Computed values

With r2SCAN, we obtain for Ba₃Ni₂O₅ (Immm) a magnetic moment of 0.1 μB per atom.
Calculations on Al₂In₃N₇Sc₂ (I4mm) (at the lattice parameters of Sc₂In₃Ga₂N₇) with r2SCAN yield a theoretical band gap of 0.4 eV.